DFT results

crystal; theory; remark; closest Cu separation at the diffusion saddle point (lowest-barrier hop) [angstrom]; z_TS − z_top(clean) for the lowest-barrier hop [angstrom]; atoms-in-molecules (AIM) charge at the saddle point of the minimum-barrier hop [e]; absolute value of the Hirshfeld-projected spin moment on the adatom, easiest-hop TS [Bohr magnetons]
single molybdenum adatom on Cu(100) whose surface layer is a quarter Pd; r2SCAN+rVV10; the added element's arrangement is assumed; 2.48; 2.02; 0.43; 4.37